Calculated properties

[r²SCAN+rVV10] SiCl₄ on unpassivated, bare Ru(10-10), coverage 1.09 per nm², intact (remark: at best metastable, as a reacted form is lower in r2SCAN+rVV10): net Bader charge on the adsorbate = -0.69 e, work function change on adsorption = 0.07 eV